DFT results

[DFT-r2SCAN] alpha-PbO2-type ZnF2: ratio of κ_L in the most conductive direction to that in the least conductive at 300 K (Boltzmann transport, r²SCAN) = 1.16, worst-direction phonon thermal conductivity k_ph at 300 K (Boltzmann transport, r2SCAN) = 4.87 W m⁻¹ K⁻¹, mean phonon Γ/ω (r2SCAN, 300 K) = 3.2 %, lattice thermal conductivity along the most conductive direction at 300 K (BTE, r2SCAN) = 5.64 W m⁻¹ K⁻¹, Λ_50 at 300 K (phonon BTE, r2SCAN) = 14.9 nm, isotropic average of the lattice thermal conductivity tensor at 300 K without isotopic disorder (phonon Boltzmann equation, r2SCAN meta-GGA) = 5.17 W m⁻¹ K⁻¹
[DFT-r2SCAN] ScF3 [P6/mmm, No. 191]: ratio of κ_L in the most conductive direction to that in the least conductive at 300 K (Boltzmann transport, r²SCAN) = 1.39, worst-direction phonon thermal conductivity k_ph at 300 K (Boltzmann transport, r2SCAN) = 2.81 W m⁻¹ K⁻¹, average relative linewidth ⟨Γ/ω⟩ at 300 K from the r2SCAN phonon Boltzmann equation = 7.4 %, lattice thermal conductivity along the most conductive direction at 300 K (BTE, r2SCAN) = 3.90 W m⁻¹ K⁻¹, Λ_50 at 300 K (phonon BTE, r2SCAN) = 2.1 nm, isotropic average of the lattice thermal conductivity tensor at 300 K without isotopic disorder (phonon Boltzmann equation, r2SCAN meta-GGA) = 3.18 W m⁻¹ K⁻¹